Computed values

At the PBEsol level, SrMg2Sb2O8 (P-3) shows an average volume per atom of 17.3 Å³ per atom.
According to r²SCAN, In4Sn4BiSb3 (#215) has an average volume per atom of 32.6 Å³ per atom.
At the r²SCAN level, Ga2BiSbS4 (P2/m) shows an average volume per atom of 22.9 Å³ per atom.
According to MACE-MPA-0+D3(BJ) (machine-learned potential), La4N2O3 (#12) has an average volume per atom of 18.8 Å³ per atom.